First-principles data

[DFT (r2SCAN)] LuYO2(O2) in Cm: computed smallest valence-to-conduction band separation at the same k-point = 4.37 eV
[DFT (r2SCAN)] K6Cd3V4S16 in I-43d: magnetic moment = 0.0 μB per atom
[hybrid DFT (HSE06)] Hg3O(NO3)N in P3m1: computed E_gap = 2.5 eV
[DFT (r2SCAN)] Y4TaN5 in I4/m: magnetic moment = 0.0 μB per atom
[rev-vdW-DF2] LaTaON2 in Pna21: E_form = -2.2 eV per atom
[hybrid DFT (HSE06)] CsHfO2F in P4/mmm: computed E_gap = 4.3 eV
[Boltzmann equation in r²SCAN+U] Pt2TiO6 in Pnnm: proportion of κ_lat due to intermode phonon tunnelling at room temperature (Boltzmann transport, r²SCAN+U) = 2.23 %, κ_lat anisotropy ratio (max/min) at room temperature from BTE calculations using r2SCAN with a Hubbard U correction = 3.02, lowest directional κ_L at room temperature (r2SCAN+U, phonon BTE) = 13.60 W/m·K, average phonon linewidth-to-frequency ratio at room temperature from the Boltzmann transport equation with r2SCAN+U = 1.60 %, orientation-averaged phonon thermal conductivity at room temperature from r²SCAN+U Boltzmann transport calculations = 23.88 W/m·K
[DFT (r2SCAN)] CdRh2Se4 in Fd-3m: magnetic moment = 0.0 μB per atom
[DFT (LDA)] Mg2B2O in R-3m: average volume per atom = 9 Å³ per atom
[DFT (r2SCAN)] Ge in P41212: E_form = 0.0 eV per atom
[linear response in r²SCAN] TiMoB4 in P6/mmm, spin-orbit: if heavy: electron-phonon coupling constant λ = 0.74
[hybrid DFT (HSE06)] MgHf9Ga2Sb4 in I-42m: computed E_gap = 0.0 eV